ωB97M-V/SMD//B3LYP-D4 with 12 explicit outer waters gives [Ru(C4H3O4)(OH)(H2O)4]⁺ in aqueous solution (octahedral, doublet, ligand bound by 1 carboxyl O, protonated at carboxyl O; ligand, in any protonation state: maleate) a total IAO charge of the explicit outer hydration shell of 0.49 e.

ωB97M-V//ωB97X-D3(BJ) predicts that the gas-phase dissociation Ta(NEt)I3⁺ → TaI3⁺ + NEt (remark: not checked against measurements) has a reaction energy for dissociation at 0 K of 4.40 eV.

RPBE//r2SCAN+rVV10 gives the etch step (*O)3Si(CH3) + HF(g) + H2O(g) → (*O)2SiF(CH3) + *OH + H2O(g) (HF breaking the Si-O back bond, with H2O as the proton's relay) on amorphous SiO2 with 4.1 Si-CH3 per nm² (at the Si that starts bonded to O at 1.62, O at 1.64, O at 1.67 and C at 1.85 Å, whose 1.62 Å bond breaks, 1.45 nm² cell) (remark: r2SCAN+rVV10 missed its lab check on barriers; a better way to the gas may need less; may include the release of crowding strain; one patch of a glass that a learned potential made; one site of one small amorphous model) an overall barrier height (greatest energy of any state above any preceding one, desorption steps included) of 1.27 eV.

r²SCAN gives In on Ga's site at the inversion domain boundary of the type IDB* on (10-10) in GaN (P63mc) (charge 0) a Bader charge on In at the site closest to the fault plane of 1.58 e, a nearest-neighbor distance of In on the site nearest the fault plane of 2.083 angstrom, a Q_Bader(In), far from the fault of 1.58 e, a distance between In and its closest neighboring atom, far from the fault of 2.103 angstrom and a relaxation volume Ω_rel in the bulk-like region distant from the fault of 7.5 Å3.

harmonic transition-state theory on optB88-vdW//rev-vdW-DF2 gives the reaction cyclo[CH(SiH2)CHCHCHCH]* → cyclo[CH(SiH)CHCHCHCH]* + H* on Si-terminated C49-TiSi2(021) (axes a < c < b) (remark: the same calculation in rev-vdW-DF2 missed its lab check on barriers; the saddle has no imaginary mode on a rigid slab; the surface itself rearranges; the barrier may be too low, as DFT didn't follow the whole path) a decadic logarithm of the forward rate coefficient in s⁻¹ at 200 °C of 9.3, a decadic logarithm of the forward rate coefficient in s⁻¹ at 300 °C of 9.9, a decadic logarithm of the forward rate coefficient in s⁻¹ at 400 °C of 10.4 and a log10 k_b (s⁻¹ per site, unit coverages) at 300 °C of 4.7.

r2SCAN+rVV10 predicts that a free-standing (011) film of 8 cation layers cut from polar orthorhombic (Pca21) HfO2 (polar axis c, with 3 HCl taken up on each face per 37 Å² cell) (remark: not checked against measurements; it may have no barrier to the lower form; only metastable) has an average cation Bader charge in cation layer 7 (counted from the positive polar surface) of 2.66 e and an average cation Bader charge in cation layer 8 (counted from the positive polar surface) of 2.62 e.

unimolecular rate theory on CCSD(T)//PBE0-D3(BJ) predicts that gaseous RuF3 (10 Pa in 100 Pa of N2) (remark: the same calculation in ωB97M-V missed its lab check on main-group rates; spin-orbit coupling is treated only roughly) has a decadic logarithm of the maximum total rate coefficient for single-step unimolecular decomposition in s⁻¹ at 100 °C of -28.3, a decadic logarithm of the maximum total rate coefficient for single-step unimolecular decomposition in s⁻¹ at 200 °C of -19.8, a decadic logarithm of the maximum total rate coefficient for single-step unimolecular decomposition in s⁻¹ at 300 °C of -14.3 and a decadic logarithm of the maximum total rate coefficient for single-step unimolecular decomposition in s⁻¹ at 400 °C of -10.5.

r2SCAN ΔSCF on r2SCAN+rVV10 geometries gives an N atom (bonded to N, and to Ru of the surface) of intact adsorbed N2O on Ru(0001), with a quarter layer of O in hcp hollows (2×2) (coverage 0.99 per nm²) (remark: not checked against measurements; at best metastable, as a reacted form is lower) a shift in the nitrogen 1s binding energy with respect to nitrogen bonded to nitrogen in gaseous N2O, once the adsorbate-free surface's work function is added of -2.78 eV, a N 1s BE shift due to initial-state effects (reference: N attached to one N in an isolated N2O molecule, after addition of the work function of the surface without adsorbate) of 1.40 eV and a core-hole screening component of the N 1s XPS shift relative to N-bonded N in gaseous N2O after adding the work function of the surface without the adsorbate of -4.18 eV.

r²SCAN gives an O atom (bonded to 4 In; 3.59 Å from the defect) at interstitial H (charge +1; as a hydroxyl; nearest metals In at 2.6 Å, In at 2.6 Å, In at 2.7 Å, In at 2.8 Å and In at 2.8 Å) in a-In-Zn-O (cation ratio In:Zn = 1:1) (remark: not checked against measurements; a learned potential made the glass; includes a lasting rearrangement of the glass; without the cell's charged background, about 0.2 eV higher per unit of positive charge; with the core hole its sign may differ) an O 1s BE shift (initial state only) vs. mean O BE of the defect-free film of -0.02 eV and an O 1s BE shift (initial state only, same atom, defective minus pristine) of 0.14 eV.

r2SCAN with semicore states predicts that the 18 Ga atoms in a-In-Ga-O (cation ratio In:Ga = 3:1) (quenched sample no. 4, free of defects) (remark: such values missed their lab check; a learned potential made the glass) has a site-averaged absolute value of C_Q for ⁷¹Ga (all Ga sites) of 16.4 MHz, an average absolute nuclear quadrupole coupling constant (C_Q) of ⁷¹Ga for the 10 sites with 4-fold oxygen coordination of 16.4 MHz and an average absolute nuclear quadrupole coupling constant (C_Q) of ⁷¹Ga for the 7 sites with 5-fold oxygen coordination of 17.5 MHz.

r2SCAN on r2SCAN+rVV10 geometries gives a Cl atom (bonded to Mo) of intact adsorbed MoO2Cl2 on clean Rh(111) (at a coverage of 1.01/nm²) (remark: at best metastable, as a reacted form is lower; a charge-transfer final state, so the main line may lie higher) a net Bader charge of the core-ionized chlorine atom, core-hole charge included of 0.04 e and an increase in the adsorbate's Bader electron population with the core hole (an overestimate of the charge transfer) of 0.82.

HISS predicts that oxygen vacancy in low-density amorphous InGaZnO4 (4.75 g/cm³) (mean of the values at the individual sites) (remark: a learned potential made the glass; leaves out levels buried in the valence band, so may be too shallow) has an occupied defect-state KS energy minus CBM energy, charge 0 of -2.17 eV.

r²SCAN predicts that Gd-substituted AlN in the layered hexagonal phase, kept flat, with Gd at 8.33% cation-site occupancy (0% biaxial strain relative to the wurtzite phase's (0001) plane, one Al44Gd4N48 SQS cell) (remark: the same calculation in HSE06 missed its lab check; 4f levels left out) has a computed E_gap (counting any defect levels) of 3.0 eV.

rev-vdW-DF2 gives SiCl2 adsorbed on Si-terminated PtSi(011) (axes b < a < c) an adsorption zero-point energy difference, adsorbed minus free state of 0.05 eV, a Bader charge on the adsorbate (net) of 0.15 e, a work function change upon adsorption at one adsorbate per 1.58 nm² of 0.24 eV and a highest adsorbate normal-mode frequency (harmonic approximation) of 489 cm^-1.

RPBE at r2SCAN's lattice predicts that a defect pair of N substituting for O and Y substituting for Ti (NO–YTi) in anatase TiO2 (I41/amd, tetragonal) (C1-symmetric defect with net charge +1) has a d(N–O) at the defect of 1.354 angstrom.

HISS + transition-state theory with a kT/h prefactor predicts that intact Al–O bond near the amorphous ZrO2/amorphous Al2O3 interface (1.0 Å into the amorphous Al2O3 from interface 1, total charge 0, reaction: Al-O + H2 → Al-H + H-O) (remark: one path at one site in one model; not checked against measurements) has a log₁₀ of the forward reaction rate (s⁻¹) including zero-point energy at 125 °C of 10.4, a log₁₀ of the forward reaction rate (s⁻¹) including zero-point energy at 400 °C of 11.7, a zero-point-corrected log10 of the reverse reaction rate in s⁻¹ at 125 °C of 9.0 and a zero-point-corrected log10 of the reverse reaction rate in s⁻¹ at 400 °C of 10.8.

HSE06 ΔSCF on r2SCAN+rVV10 geometries predicts that a C atom (bonded to 3 H and C; C-C 1.53 Å; one of 2 alike) of intact adsorbed AlEt3 on bare Si(100) slab with p(2×2) dimer buckling (at a coverage of 0.85/nm²) (remark: its lab check passed, but had no case like this; at best metastable, as a reacted form is lower) has a C 1s binding energy (referenced to the vacuum level of the adsorbate-free surface, calibrated to one measured line) of 288.92 eV.

PBE0-D3(BJ)/SMD//B3LYP-D4 with no outer waters and a literature proton hydration energy gives the aqueous half-reaction [CrF(H2O)5]²⁺ + e⁻ ⇌ [CrF(H2O)5]⁺ (remark: the same calculation in ωB97M-V/SMD missed its lab check; the method's mean absolute error on like measurements is 0.38 V) an E° vs SHE of -0.14 V.

transition-state theory with Eckart tunneling on ωB97M-V//ωB97X-D3(BJ) gives the gas-phase abstraction SnCl4 + SiH3 → SnCl3 + SiH3Cl (remark: overstated, as the saddle lies below the reactants) a base-10 logarithm of the limiting high-pressure rate constant k_∞ in cm³ molecule⁻¹ s⁻¹ at 100 °C of -14.1, a base-10 logarithm of the limiting high-pressure rate constant k_∞ in cm³ molecule⁻¹ s⁻¹ at 200 °C of -13.8, a base-10 logarithm of the limiting high-pressure rate constant k_∞ in cm³ molecule⁻¹ s⁻¹ at 300 °C of -13.6 and a base-10 logarithm of the limiting high-pressure rate constant k_∞ in cm³ molecule⁻¹ s⁻¹ at 400 °C of -13.5.

RPBE//rev-vdW-DF2 gives CH3N(C)CHCO* on Co(0001) (remark: the same calculation in rev-vdW-DF2 missed its lab check) a formation energy referenced to gas-phase CH4, NH3, H2O and H2 of 7.10 eV.

HSE gives Sn2Ag2Ba (I4/mmm, tetragonal) (r2SCAN-optimized geometry) a ballistic conductance per unit area across the (001) plane of 0.524 ×10¹⁵ S/m², a ballistic conductance per unit area across the (100) plane of 0.415 ×10¹⁵ S/m², a ballistic conductance per unit area across the (110) plane of 0.409 ×10¹⁵ S/m², a ballistic conductance per unit area across the (101) plane of 0.434 ×10¹⁵ S/m² and a ballistic conductance per unit area across the (111) plane of 0.419 ×10¹⁵ S/m².

PBE0-D3(BJ)//ωB97X-D3(BJ) predicts that the gas-phase dissociative ionization e⁻ + SnH3(OH) → SnH3⁺ + OH + 2 e⁻ (remark: not checked against measurements) has a thermochemical reaction threshold ΔE(0 K) of 11.33 eV.

transition-state theory on r2SCAN+rVV10 gives the reaction Si-O + H2O → Si-OH + H-O of one molecule with one Si-O bond in a-CaMgSi2O6 (for cleavage of one typical Si–O bond of length 1.62 Å, Si center bound to 4 O, departing O bound to 1 Si and 2 Ca, angles at O of 94° and 108° to the bond) (remark: not checked against measurements; a learned potential made the glass; other bonds change too; the search is unsure in glasses with a metal; the highest of 2 saddles; a higher saddle may lie on the way; no tunnelling or back reaction) a log10(r/s⁻¹) for the per-bond rate r at 400 °C and an equilibrium gas pressure of 1 bar of -3.0 and a log10(r/s⁻¹) for the per-bond rate r at 900 °C and an equilibrium gas pressure of 1 bar of 0.5.

LAK on r2SCAN geometries predicts that an O atom (bonded to 1 In and 2 Ga; to 2 In and 2 Ga without the defect; 2.96 Å from the defect) at an O vacancy holding one H (charge +1; as H on metal; the missing O was bonded to 1 In and 2 Ga; nearest metals Ga at 1.8 Å, Ga at 2.2 Å, In at 2.5 Å, Ga at 2.8 Å and In at 3.6 Å) in amorphous In-Ga oxide (In:Ga = 1:1) (remark: such values missed their lab check; a learned potential made the glass) has a C_Q(¹⁷O) of 4.79 MHz.

ωB97X-D3(BJ) gives gaseous In(OMe)2 (name: dimethoxoindium) a zero-point energy correction of 2.232 eV.

rev-vdW-DF2 predicts that the reaction SiHOH* → OH* + SiH* on Mo/Si-terminated tetragonal MoSi2(110) (remark: this method missed its lab check) has an activation energy from the adsorbed reactant of 0.98 eV.

r2SCAN ΔSCF on r2SCAN+rVV10 geometries predicts that a C atom (in C8H8O2Ru; bonded to O and Ru; one of 2 alike) of the adsorbed product of the step Ru(chd)(CO)3 → Ru(chd)(CO)2* + CO (chd = 1,3-cyclohexadiene) on surface-hydroxylated (0001) α-Al2O3 (areal density of bridging OH = 15.3 nm⁻²) (at a coverage of 0.73/nm²) (remark: its lab check passed, but had no case like this; the product may have lower forms) has a C 1s binding energy (referenced to the vacuum level of the adsorbate-free surface, calibrated to one measured line) of 291.13 eV.

B3LYP-D4/C-PCM gives the aqueous-phase reaction of H3PO4 with the borosilicate glass cluster model Si(OH)3-OB(OH)3⁻ that breaks the Si–O bond (3 extra explicit H2O, [etchant] = 1 M, associative pathway) (remark: this method missed its lab check) a ΔG(lower → upper point) at T = 25 °C using the barrier-determining pair from ωB97M-V of 76.0 kJ mol⁻¹.

RPBE//rev-vdW-DF2 predicts that the dissociation of adsorbed CHCHCHC into adsorbed CCHCHC and H on Ir(111) has an activation energy from the adsorbed reactant of 0.39 eV.

G0W0@r2SCAN + r2SCAN relaxation energies predicts that Ba substituting for Si (BaSi) in Si2ON2 (Cmc21, orthorhombic) (remark: the host's gap may be too narrow; the carriers probably lie mostly on the host's atoms; not converged with the cell's size; not checked against measurements) has a (-1/-2) defect level above the top of the valence band of 3.33 eV.

RPBE//r2SCAN+rVV10 gives the reaction N-H* + N-SiH(NMe2)2* → (N)2SiH(NMe2)* + HNMe2 (later ligand exchange; following N-H* + SiH(NMe2)3 → N-SiH(NMe2)2* + HNMe2; the grafted Si is bonded to one NH of the surface) on β-Si3N4(0001) bearing 6.0 NH2 groups and 6.0 NH groups per nm² (1.50 nm² surface cell) (remark: not checked against measurements; may be largely strain) a reaction energy to the separated products of 0.62 eV, a reaction energy with products still adsorbed of 0.74 eV and a ΔE_des of the gaseous product of -0.12 eV.

r2SCAN+rVV10 gives a C atom (in C10H9ClHf; bonded to H, 2 C and Hf, and to Mo of the surface; one of 2 alike) of reacted HfCp2Cl2 (split into C10H9ClHf (on Mo), H (on Mo) and Cl (on Mo)) on clean Mo(110) (at a coverage of 0.89/nm²) (remark: other products may be lower) a C–H bond length of 1.10 angstrom, a smallest bonded C–C distance of 1.42 angstrom, a longest C–C bond of 1.45 angstrom, a C–Hf bond length of 2.53 angstrom, an adsorbate–surface C–Mo bond length of 2.66 angstrom and a vertical offset Δz from the highest non-H atom of the pre-adsorption surface of 2.6 angstrom.